[HSE06] rocksalt chromium nitride (Fm-3m, #225), substitutional magnesium impurity at the chromium site (Mg_Cr), sublattice concentration 1/16 (remark: not the ground state; doubtful): total spin moment ms of the cell = 44 μ_B
[AM05] cubic perovskite strontium metasilicate, substitutional rhodium impurity at the silicon site (Rh_Si), sublattice concentration 1/8: total spin moment ms of the cell = 1 μ_B, maximum spin magnetic moment on a single atom = 0.420 μ_B
[r2SCAN] CaSeO4 (I41/a), neutral Ca vacancy, 24-atom cell: total spin moment ms of the cell = 2 μ_B, maximum spin magnetic moment on a single atom = 0.307 μ_B
[DD-r²SCANH] zincblende gallium nitride (F-43m, #216), substitutional lithium impurity at the gallium site (Li_Ga), sublattice concentration 1/16 (remark: doubtful): total spin moment ms of the cell = 0.250 μ_B, maximum spin magnetic moment on a single atom = 0.041 μ_B